First-principles data

## HfZr4CN4 (R3m), +1.5% biaxial strain in the (0001) plane
vdW-DF2 results
theoretical band gap: 0.00 eV

## SnSi2Ge3 (Imm2), -1% uniaxial strain along [001]
PBEsol results
theoretical band gap: 0.17 eV

## SnSi3C2Ge2 (Pmm2), +0.8% biaxial strain in the (001) plane
LDA results
theoretical band gap: 0.00 eV

## InBN₂ (R3m)
PBEsol results
theoretical band gap: 0.82 eV

## Mg₆AuAg (P4/mmm), P4/mmm order with 33% unlike pairs
r²SCAN+D4 results
theoretical band gap: 0.00 eV

## MgZn₅O₆ (P-3m1), -3% uniaxial strain along [11-20], other dimensions held
PBEsol results
theoretical band gap: 1.10 eV

## Ag5Ti2F13 (C2/m)
LDA results
theoretical band gap: 1.66 eV

## Ge₂Al₂S₅ (P-3m1)
r²SCAN+rVV10 results
theoretical band gap: 0.00 eV

## Sc2ZnSnO6 (P-6m2)
LDA results
theoretical band gap: 0.41 eV

## HfZrNb₂N₄ (Pmm2), +2% biaxial strain in the (001) plane
LDA results
theoretical band gap: 0.00 eV

## Zr3SiO8 (P-43m), +1.2% uniaxial strain along [110]
PBEsol results
theoretical band gap: 3.84 eV

## HfSiC₂ (R3m), +2.25% biaxial strain in the (0001) plane
HSE06@PBE results
theoretical band gap: 2.14 eV

## TaMoS₃Te (P3m1)
optB88-vdW results
theoretical band gap: 0.00 eV

## Ge₄SSe₂Te (Pm), -1.5% uniaxial strain along [100]
rev-vdW-DF2 results
theoretical band gap: 0.56 eV

## SnSi4C5 (R3m), at 9 GPa
r²SCAN results
theoretical band gap: 1.31 eV

## CdHgS₂ (P-4m2)
PBE+D3(BJ) results
theoretical band gap: 0.27 eV